Simulation summary

1. PtMgSr2O6 (R-3): DFT (r2SCAN) mean Bader charge on strontium atoms 1.64 e, mean Bader charge on magnesium atoms 1.77 e, mean Bader charge on platinum atoms 1.97 e, mean Bader charge on oxygen atoms -1.17 e